Q: What does r²SCAN give for orthorhombic CoScSi(001) in Pnma, orthorhombic (outermost layer Sc, subsurface Si)?
A: The out-of-plane displacement of outer scandium atoms (positive away from the slab centre) is -0.18 Å.

Q: What does r²SCAN give for tetragonal MnBaAsF(100) in P4/nmm, tetragonal (outermost layer MnBaAsF, subsurface MnBaAsF, from the bulk band edges)?
A: The E_vac − E_CBM is 2.1 eV.